Computed values

When double perovskite Cs2NaScBr6 is calculated with PBE, the atomic volume is 36.1 Å3/atom.